formula	symmetry	theory	result
InVO2	Fd-3m	PBE+U	lattice constant a 9.524 Å
monoclinic In4PSb2As	Pm	DFT-PBEsol	lattice constant a 6.225 Å; b 4.418 Å; length of lattice vector c 8.872 Å; mass per unit volume 5.503 g/cm³; mean distance to the closest neighbouring atom 2.640 Å; conventional unit cell angle β 90.03 degrees